AgBa₂Sn₆ [P3̄m1] | r2SCAN | average volume per atom 29.7 Å³/atom
HfLi₄O₆Rh [C2] | r2SCAN | electron DOS mass mde 7.7 mₑ | effective density of states at the conduction band edge at 300 K 5.3e+20 per cm³ | spacing of the two lowest conduction bands in the spin channel of the CBM 2.38 eV | energy distance to the bottom of the conduction band of opposite spin 2.11 eV | mh* 4.5 mₑ | valence-band density-of-states effective mass 4.2 mₑ